Computed values

| Crystal | Space group | Case | Functional | Separation of the aluminum–oxygen neighbours most extended by the load when sheared to 0% strain [Å] | Separation of the aluminum–oxygen neighbours most extended by the load when sheared to 1.4% strain [Å] | Separation of the aluminum–oxygen neighbours most extended by the load when sheared to 3.5% strain [Å] | Separation of the aluminum–oxygen neighbours most extended by the load when sheared to 7% strain [Å] | Separation of the aluminum–oxygen neighbours most extended by the load when sheared to 10.5% strain [Å] | Separation of the aluminum–oxygen neighbours most extended by the load when sheared to 14% strain [Å] |
|---|---|---|---|---|---|---|---|---|---|
| Al2O3 | R-3c | corundum-type structure, in shear on (0001) along [2-1-10], other stresses relaxed | r²SCAN | 1.967 | 1.985 | 2.015 | 2.073 | 2.146 | 2.244 |